First-principles data

C₁₈H₂₂Al₂O₄Se₂ in P1̄ | LDA | theoretical band gap: 3.48 eV
Al₆IrSm in P4/mmm | PBEsol+SOC (remark: not the ground state) | density of states within about 0.2 eV of the Fermi level: 1.322 states/eV per atom | largest spin moment on one atom: 5.376 μB | largest orbital moment on one atom, in size: 1.878 μB